DFT results

CsScS2 (R3m), Sb substituting for S (site 2 of 2), 1 in 14 by RS-DDH -> theoretical widest DOS gap near the Fermi level EF 1.353 eV, theoretical occupied-unoccupied gap 0.000 eV, M_tot per cell 1 μB, maximum spin magnetic moment on a single atom 0.429 μB
ordered SnSi2.5Ge0.5C3 (R3m), point defect B_C (site 4 of 6), 1 in 18 by r²SCAN+SOC (remark: doubtful: it includes the strain energy of another functional's geometry) -> substitutional energy -0.49 eV
cubic BaSnO3 (Pm-3m), Ta substituting for Ba, 1 in 7 by DFT-r2SCAN -> atomic volume change ΔΩ/Ω0 5.157 %
strontium magnesium palladium silicide (Sr2MgPd4Si3) (P-4m2), point defect Si_i^×, 40-atom cell, from the pure elements by SevenNet-l3i5 (machine-learned potential) -> formation energy E_f 1.31 eV